First-principles data

Compound; Functional; Remark; Q = E_f + E_m along [1-100] (E_f = 0 if no defect must form) [eV]; Q = E_f + E_m along [11-2-6] (E_f = 0 if no defect must form) [eV]; Activation energy difference relative to bulk diffusion, along the easiest direction [eV]; Q_gb,min − Q_bulk + E_seg [eV]
Si grain-boundary diffusion in the (11-21)[1-100] symmetric tilt GB of HCP Ru; PBEsol; the same calculation in r2SCAN missed its lab check; 3.27; 3.37; -1.35; -2.12